Simulation summary

| Crystal | Space group | System | Method | Remark | Tensile surface stress averaged over directions [N/m] |
|---|---|---|---|---|---|
| FeRh4Ge2 | R-3m | (10-11) surface, ending in Rh over Ge, Rh and Fe | r2SCAN | - | 1.5 |
| Nb3P | I-4 | (1 1 0) facet, terminated by Nb over Nb, Nb and P | r2SCAN | - | 1.5 |
| Hf2Nb2C3 | C2/m | (20-1) surface, ending in Hf over C | r2SCAN | - | -1.2 |
| Ca2AlMoO6 | P2_1/c | (1 0 -1) facet, terminated by 2 O over O | r²SCAN+U | - | 1.4 |
| alpha-silver gallium oxide | R-3m | (11-20) facet, terminated by AgGaO2 over AgGaO2 | r2SCAN | - | 0.9 |
| C14 TiFe2 | - | (0001) facet, terminated by a half-occupied layer of Fe over Ti | r2SCAN | - | 1.7 |
| TlTmS2 | R-3m | (10-110) facet, terminated by S over TlTm | r²SCAN+rVV10 | 4f levels left out | 0.3 |
| Nb7B4C4 | Immm | (1 0 1) facet, terminated by B over Nb and C | r2SCAN | - | 1.0 |
| Y3MgZn4 | R-3m | (01-18) facet, terminated by Y over YMgZn4 | r2SCAN | - | 1.2 |
| NbO | Pm-3m | (111) surface, ending in half a plane of O over Nb | r2SCAN | - | -1.0 |
| Ti2Ta2C3 | C2/m | (001) surface, ending in Ti over C | r2SCAN | - | 2.0 |
| Pd21Ge8 | I41/a | (101) surface, ending in Pd over Pd2Ge | r2SCAN | - | 1.9 |
| copper indium sulfide (CuInS2) | Pna2_1 | (0 1 0) facet, terminated by S over CuIn | r2SCAN | - | 0.1 |
| MgCuAs | P4/nmm | (1 0 1) facet, terminated by Mg over Cu | r2SCAN | - | -0.4 |
| CsSnSe3 | P-1 | (1 1 -1) facet, terminated by Se over Se and SnSe | r²SCAN+rVV10 | - | 0.3 |
| BaMg4Si3 | P4/mmm | (1 0 2) facet, terminated by Mg over Si | r2SCAN | - | 0.8 |
| Mg2TaN3 | C2/m | (1 0 -1) facet, terminated by Mg2TaN3 over Mg2TaN3 | r2SCAN | - | 3.2 |
| U3Si2C2 | I4/mmm | (1 1 0) facet, terminated by U3Si2C2 over U3Si2C2 | r2SCAN | - | 1.4 |
| Ca2Ir3O8 | R-3m | (01-12) facet, terminated by a half-occupied layer of Ir over O | r2SCAN | - | 0.2 |
| GdReB4 | Pbam | (100) surface, ending in B (out of GdReB2) over B, GdReB (out of GdReB2) and B | r2SCAN | - | 1.8 |
| CsP7 | Pbcm | (0 1 0) facet, terminated by P over 2 P | r²SCAN+rVV10 | - | 0.1 |
| Ca5Pt4Au | P4/mmm | (1 1 0) facet, terminated by Ca5Pt4Au over Ca5Pt4Au | r2SCAN | - | 1.1 |
| Heusler Ni2MnSb | Fm-3m | (100) surface, ending in half a plane of Ni over MnSb | r2SCAN | - | -0.8 |
| Ni3Pd2 | R-3m | (01-12) facet, terminated by a half-occupied layer of Ni over Ni and Pd | r2SCAN | - | 1.8 |
| Sc5AsS4 | Immm | (0 0 1) facet, terminated by a half-occupied layer of ScAs over ScS | r2SCAN | - | 1.5 |
| LaNiGe2 | Cmcm | (1 3 1) facet, terminated by Ni over Ge | r2SCAN | - | 0.7 |
| Ti5CuSb3 | P6_3/mcm | (10-11) facet, terminated by a half-occupied layer of Ti2Cu over Sb | r2SCAN | - | 2.0 |
| Ag2ZnSiSe4 | I-4 | (110) surface, ending in half a plane of AgZn over Se | r2SCAN | - | 0.1 |
| Ti4CrC5 | R-3m | (10-11) facet, terminated by a half-occupied layer of Ti over a half-occupied layer of C, Ti, C, a half-occupied layer of Ti and C | r2SCAN | - | -2.7 |
| Ba2CaReO6 | P-1 | (1 1 1) facet, terminated by a half-occupied layer of Ca over Ba | r2SCAN | - | 0.7 |
| Cs3AlO3 | P2_1/c | (0 1 0) facet, terminated by Cs over Cs and O | r2SCAN | - | 0.1 |
| HfZr3O | Pm-3m | (1 1 0) facet, terminated by a half-occupied layer of Zr over HfZrO | r2SCAN | - | 1.5 |